Computed values

| Compound | Case | Method | ΔE_pot at 22.55 fs (relative to the pristine crystal) [eV] | ΔE_pot at 33.96 fs (relative to the pristine crystal) [eV] | ΔE_pot at 50.72 fs (relative to the pristine crystal) [eV] | ΔE_pot at 76.82 fs (relative to the pristine crystal) [eV] | ΔE_pot at 115.81 fs (relative to the pristine crystal) [eV] | ΔE_pot at 171.32 fs (relative to the pristine crystal) [eV] |
|---|---|---|---|---|---|---|---|---|
| BN | B primary knock-on atom (PKA), hexagonal BN structure, bonded to 3 N, 192-atom cell at 0 K, at r2SCAN+rVV10's lattice, kicked along [1 -0.49 -0.51 -0.02], 31° from pointing at a bonded neighbour, on a line that passes 0.1 Å from the B atom 2.5 Å ahead, one trajectory after a recoil of 67.5 eV | r2SCAN molecular dynamics | 47.54 | 44.21 | 40.42 | 34.57 | 31.10 | 27.24 |